Calculated properties

Formula	Symmetry	Case	Theory	Remark	Result
vanadium mononitride	P-6m2	Cr-for-vanadium substitution (Cr_V)	optB86b-vdW on r2SCAN geometries	not checked against measurements	Cr impurity formation energy, referenced to bulk Cr and bulk V 1.01 eV
gaseous Ir(O2CH)	-	name: (formato)iridium	binary-encounter-Bethe (BEB) theory on G0W0 levels//ωB97X-D3(BJ)	not checked against measurements; a ground state's spin is unsure	total ionisation cross section σ_ion for 10 eV electrons 0.489 Å²; total ionisation cross section σ_ion for 12 eV electrons 1.45 Å²; total ionisation cross section σ_ion for 15 eV electrons 3.17 Å²; total ionisation cross section σ_ion for 20 eV electrons 5.81 Å²; total ionisation cross section σ_ion for 30 eV electrons 9.38 Å²; total ionisation cross section σ_ion for 50 eV electrons 12.3 Å²
ferroelectric o-phase (Pca21) Hf0.5Zr0.5O2 (001) layer between two grounded Ti-terminated TiN (111) contacts	-	8 cation planes thick, ordered alloy, rock-salt TiN strained to fit the film, abrupt single-domain model, polarization counted from cubic fluorite, with Hf in place of all the outermost cations at its top interface, polarized away from the top interface	PBEsol with a finer k-mesh on r2SCAN+rVV10 geometries	the same calculation in HSE06 missed its lab check; the film became distorted at an interface	electron injection barrier at the electrode from which the polarization points away 0.69 eV; n-type Schottky barrier with polarisation pointing towards the interface 0.33 eV; hole barrier Φ_h at the interface with negative bound polarization charge 3.33 eV; φ_Bp at the interface where P points from the film into the electrode 3.69 eV
AlCl2 adsorbed on Al/Ru-terminated RuAl(110)	-	-	r2SCAN+rVV10//rev-vdW-DF2	the same calculation in rev-vdW-DF2 missed its lab check; the slab's lower magnetic state isn't used	formation energy referenced to solid Al and gas-phase HCl and H2 -4.13 eV
In-Ga-Zn oxide (amorphous, 1:4:1 metal atomic ratio)	-	O atom (bonded to 1 In and 2 Ga; 3.98 Å from the defect) at interstitial H (charge -1; as H on metal; nearest metals Zn at 1.7 Å, In at 1.8 Å, Ga at 2.8 Å, Ga at 2.9 Å and Ga at 3.4 Å)	r2SCAN	not checked against measurements; a learned potential made the glass; usually not the lowest form at this charge; without the cell's charged background, about 0.2 eV higher per unit of positive charge; with the core hole its sign may differ	O 1s binding energy shift without final-state effects, relative to the O average in the defect-free film 0.19 eV; O 1s binding energy shift in the initial-state approximation, relative to the same atom without the defect -0.27 eV
aluminum nitride	-	Ga-Hf pair (Ga_Al–Hf_Al), most favourable atomic arrangement for each defect charge	HSE06	not checked against measurements	(+1/0) charge transition level above the VBM at -1.5% hydrostatic volume change 4.961 eV; (+1/0) charge transition level above the VBM at +1.5% hydrostatic volume change 4.896 eV; defect level E(+1/0) − E_v, (001) biaxial strain of -2% 5.089 eV; Fermi level above E_V at which the stable charge state changes between +1 and 0, for the lowest-energy defect orientation at -1% strain under uniaxial stress along [100] 4.956 eV; Fermi level above E_V at which the stable charge state changes between +1 and 0, for the lowest-energy defect orientation at +1% strain under uniaxial stress along [100] 4.889 eV
aqueous oxidation of the Ge-Si bond of Ge(OH)-Si at a corner of a ten-atom cage cut from silicon and capped with H, as on a (111) face, with Si elsewhere (a cluster model of SiGe) by H2O2	-	3 additional explicit water molecules, 1 M etchant, stepwise oxidation	r2SCAN-D4/SMD//B3LYP-D4	this method missed its lab check	ΔG of the product complex vs. separated reactants (25 °C) -403.0 kJ mol⁻¹
non-crystalline Ga-Zn oxide of metal composition Ga:Zn = 1:2	-	H atom (neighbours Ga at 1.62 Å (which has 3 O), Zn at 1.82 Å (3 O); nearest O at 2.81 and 2.84 Å) at an O vacancy holding one H (charge 0; as H on metal; the missing O was bonded to 1 Ga and 3 Zn; nearest metals Ga at 1.7 Å, Zn at 2.0 Å, Zn at 2.8 Å, Zn at 3.1 Å and Ga at 3.5 Å)	r2SCAN	a learned potential made the glass; the structure isn't a minimum in HSE06; it may ionize in a larger cell; this form is never the stable one in HSE06	s-channel spin population in the atom's projector augmented-wave sphere 0.001 electrons
θ-Al2O3	C2/m	Hf on Al's site next to Mg on Al's site, charge +1, spin 1/2, on the Al site with 6 O at a mean 1.93 Å and the Al site with 6 O at a mean 1.93 Å, about C1 symmetry, nucleus: Mg with 6 O at 1.97 to 2.09 Å, part of the defect, 2.08 Å from the atom with the most spin	PBEsol on HSE06 geometries	HSE06, which gave the structure, may spread the hole too far; the isotropic part lacks core polarization	isotropic hyperfine constant a(²⁵Mg) 1.48 MHz; axial component b of the ²⁵Mg hyperfine tensor (A_∥ = A_iso + 2b) -0.13 MHz
loss of one H atom from adsorbed CHCCHCCHO to the Rh(100) surface, leaving CHCCHCCO* and H*	-	-	rev-vdW-DF2	not checked against measurements	reaction energy E_rxn, non-interacting separate adsorbates 0.00 eV
Bi3SbTe6	R-3m	interstitial Na, an ordered alloy, with the pure elements as reservoirs	r2SCAN+rVV10 with HSE06 band edges	a lower state may be missing; not checked against measurements	defect formation enthalpy with the Fermi energy at midgap -1.18 eV; thermodynamically stable charge state at E_F = E_VBM + E_g/2 1 e
gaseous MoH(CH2CHCHCH2)2Cl	-	-	ωB97X-D3(BJ)	a species has a lower, rearranged form	dipole moment μ 3.91 D
parallel heterobilayer of CdCl2 on HfSe2 in the stacking midway between AbC AbC and AbC BcA	-	stacking sequence read from the bottom up, capital letters denote anions, lattice-matched by strain	HSE06-D3(BJ) on r2SCAN+rVV10 geometries	not checked against measurements; sensitive to the layer spacing, which this method didn't relax	E_rel (reference: AbC AbC stacking) 23.07 meV per unit cell
Mo(110), with half a layer of O in threefold hollows (2×1)	-	C atom (in C12H10Co2O6; bonded to O, C and 2 Co) of reacted dicobalt hexacarbonyl tert-butylacetylene (rearranged), coverage 0.55 per nm²	PBEsol ΔSCF on r2SCAN+rVV10 geometries	its lab check passed, but had no case like this; other products may be lower	C 1s core-level binding energy (CLBE, Fermi-level reference, aligned to one measured peak) 285.48 eV
Si(100)-(2×1), with one I on each dimer atom	-	etch step (*Si)2(*SiI)SiI + H2O(g) + H2O(g) → (*Si)2(*SiI)Si(OH) + HI(g) + H2O(g) (H2O replacing I, with a second H2O as the proton's relay), 1.18 nm² cell	HSE06-D3(BJ)//r2SCAN+rVV10	not checked against measurements; includes the strain of a crowded layer	E_coads (both molecules before reaction, negative when bound) -0.58 eV; ΔE_rxn with reactants and products at infinite separation 0.24 eV
Ce-substituted Pbca Hf0.5Zr0.5O2 (antipolar orthorhombic), Ce/(all cations) = 12.5%	-	coherent with the (001) plane of the polar phase at +2% biaxial strain, in its own most stable orientation, one SQS supercell (Hf14Zr14Ce4O64)	HSE06 on r2SCAN+rVV10 geometries	not checked against measurements	highest occupied energy level vs. that of the ferroelectric Pca2_1 film, aligned on the anions -0.10 eV; CBM relative to the polar Pca21 film's CBM, anion-aligned 0.03 eV
monoclinic hafnia	-	Si-Y pair (Si_Hf–Y_Hf), charge 0, spin 1/2, about C1 symmetry, nucleus: O with 1 Si at 1.74 Å, 1 Hf at 2.24 Å and 1 Y at 2.77 Å, 2.13 Å from the atom with the most spin	HSE06	a lower, rearranged state exists	¹⁷O isotropic hyperfine coupling constant -68.6 MHz; anisotropic ¹⁷O hyperfine coupling constant b (A∥ = a + 2b) -75.7 MHz; e²qQ/h for ¹⁷O 8.19 MHz; electric field gradient asymmetry parameter 0.54; Voronoi spin population of the atom 0.464 electrons; net s-electron spin within the atom's projector augmented-wave sphere 0.012 electrons
CO adsorbed on GaN(0001), with three Cl for every four top Ga atoms	-	coverage 0.95 per nm², intact	r2SCAN+rVV10	distant slab atoms move, so it may depend on the cell's size; the slab has an unscreened polarization field	length of the shortest adsorbate-to-surface C-Ga bond 2.17 Å; largest change in C–O bond distance upon adsorption -0.003 Å
β-Ga2O3	C2/m	C on O's site next to Ti on Ga's site, charge -1, on the O site with 4 Ga at 1.87 to 2.07 Å and the Ga site with 6 O at 1.94 to 2.07 Å	r2SCAN	such values missed their lab check, which had only other elements	Ga 2p XPS binding energy shift from the pristine host (initial-state approximation, one atom 2.3 Å away from the defect center) -0.59 eV; Ga 2p XPS binding energy shift from the pristine host (initial-state approximation, one atom 2.4 Å away from the defect center) -0.62 eV; Ga 2p XPS binding energy shift from the pristine host (initial-state approximation, one atom 2.6 Å away from the defect center) -0.90 eV
aqueous conversion of [Sn(NH3)(OH)(H2O)2]⁺ (distorted seesaw, singlet) to [Sn(NH3)(OH)(H2O)]⁺ (trigonal pyramidal, singlet)	-	any H2O consumed or released counted as liquid water	ωB97M-V/SMD//B3LYP-D4 with no outer waters	not checked against measurements	standard Gibbs energy change at 25 °C 5.0 kJ mol⁻¹
PtAl2	Fm-3m	Ir migration by the vacancy mechanism, on Al's site, paired with a vacancy of Al	r2SCAN	-	Bader charge on Ir at the saddle point -2.17 e; magnetic moment of Ir at the transition state 0 μ_B; saddle-point relaxation volume -12.6 Å³; shortest Ir-Al interatomic distance at the saddle point 2.41 Å; shortest Ir-Pt interatomic distance at the saddle point 2.87 Å
cyclo[CH2CH2CH2CH2CH2CH2]* + * → cyclo[CH2CH2CH2CH2CH2CH]* + H* on Mo/Si-terminated MoSi2(110) of the tetragonal polymorph	-	-	rev-vdW-DF2	this method missed its lab check	activation barrier relative to the adsorbed reactant 1.04 eV; apparent activation barrier, referenced to the gas-phase reactant 0.38 eV
clean Cu(100)	-	C atom (in C6H16NSi; bonded to H, N and 2 C; one of 2 alike) of reacted SiH3(NiPr2) (split into C6H16NSi (on Cu) and H (on Cu)), adsorbate coverage of 0.99 per nm²	PBEsol ΔSCF on r2SCAN+rVV10 geometries	not checked against measurements; other products may be lower; the hole is probably overscreened in this small cell	core-level C 1s binding-energy shift (relative to C bonded to H, N and 2 C in gaseous SiH3(NiPr2), after adding the adsorbate-free surface's work function) -1.18 eV
gaseous AlMe2(AsH3)	-	name: (arsine)dimethylaluminium	binary-encounter-Bethe (BEB) theory on G0W0 levels//ωB97X-D3(BJ)	not checked against measurements	electron energy at the peak of the ionisation cross section 59 eV
homogeneous gas-phase protolytic reaction between HfFI3 and HF producing HfF2I2 and HI	-	-	ωB97M-V//ωB97X-D3(BJ)	this method missed its lab check on transition metals' reaction enthalpies	reaction enthalpy ΔH_r (298 K) -44.0 kJ mol⁻¹; reaction free energy ΔG at 100 °C and 1 bar -49.7 kJ mol⁻¹; reaction free energy ΔG at 200 °C and 1 bar -51.6 kJ mol⁻¹; reaction free energy ΔG at 300 °C and 1 bar -53.6 kJ mol⁻¹; reaction free energy ΔG at 400 °C and 1 bar -55.7 kJ mol⁻¹
an O vacancy near the interface of amorphous La2O3 on amorphous HfO2	-	3.2 Å into the amorphous HfO2 from interface 2, at a site bonded to 3 Hf	TASK	one site in one model; not converged with the cell's size; a lower structure may be missing; the same calculation in HSE06 missed its lab check	(+2/0) charge transition level above the VBM of amorphous La2O3 3.14 eV
isolated Co adatom on Ta(110) with 25% Ge in the top layer	-	-	RPBE	not checked against measurements; a lower route may have been missed; a lower site may have been missed; the adatom is metastable, as it's lower once it enters or rearranges the surface; it may sink or react before it hops; probably depends on the cell's size; the clean slab's structure differs between functionals; the added element's arrangement is assumed	lowest-barrier direction's hop activation energy 0.843 eV
amorphous SiO2 with an OH coverage of 4.1 nm⁻²	-	etch step (*O)3Si(OH) + HF(g) + HF(g) → (*O)2SiF(OH) + *OH + HF(g) (HF breaking the Si-O back bond, with a second HF as the proton's relay), starting geometry around one Si atom: Si-O bonds of 1.60, 1.63, 1.64 and 1.64 Å, in a cell of 1.45 nm²	HSE06-D3(BJ)//r2SCAN+rVV10	not checked against measurements; one patch of a glass that a learned potential made; one site of one small amorphous model; the surface is metastable, as it has a lower form	E_coads of both molecules before reaction (negative if bound) -1.20 eV
In-Ga-Zn oxide (amorphous, 1:3:6 metal atomic ratio)	-	O atom (neighbours Ga at 1.92 Å (which has 5 O), Zn at 1.97 Å (5 O), Zn at 1.98 Å (4 O), Zn at 2.08 Å (4 O)), non-defective cell, melt-quench realization 5, spectrum broadened by 1 eV, photon energies calibrated using the experimental ZnO peak	r2SCAN with a full core hole	not checked against measurements; a learned potential made the glass	maximum cross-section σ_max of the 1st of 3 O K-edge absorption peaks 1.10 Mb; cross section at the 2nd of 3 maxima in the O K-edge NEXAFS 1.02 Mb; O K-edge XANES intensity at the top of peak 3 of 3 (as a cross section) 0.74 Mb
titanium disilicide	Cmcm	Ni interstitial migration, b > c > a	r2SCAN	not checked against measurements	in-plane migration barrier, (010) plane 3.33 eV; upper bound on the 3D migration barrier 3.71 eV; formation energy of the highest transition state for Ni migration, referenced to bulk Ni 3.25 eV
non-crystalline In-Zn oxide of metal composition In:Zn = 1:3	-	O atom (bonded to 2 In and 2 Zn; 2.93 Å from the defect) at an O vacancy holding two H (charge 0; as two H on metals; the missing O was bonded to 1 In and 3 Zn; nearest metals In at 2.0 Å, Zn at 2.1 Å, Zn at 2.1 Å, Zn at 2.3 Å and In at 3.3 Å)	r2SCAN	such values missed their lab check; a learned potential made the glass	oxygen-17 quadrupolar coupling C_Q -2.76 MHz; quadrupolar asymmetry parameter η_Q 0.28
aqueous-phase scission of the scandium–oxygen bond in ScF2(H2O)-OSc(OH)2(H2O) (a molecular model for Sc2O3) by HF	-	3 additional explicit waters, etchant concentration 1 mol/L, via initial coordination of the entering group to the metal	r2SCAN-D4/SMD//B3LYP-D4	this method missed its lab check; includes the metal's uptake of water; the metal may hold too few waters; forms with a further bridge, which can be much lower, were left out	Gibbs energy change ΔG for forming the prereaction complex from the separated reactants at 25 °C -95.7 kJ mol⁻¹; activation free energy from the separated reactants to the first transition state (Sc–F bond formation) at 25 °C -78.2 kJ mol⁻¹; G(TS2) − G(separated reactants) for the Sc–O bond-breaking step at 25 °C -88.4 kJ mol⁻¹; ΔG of the product complex vs. separated reactants (25 °C) -103.6 kJ mol⁻¹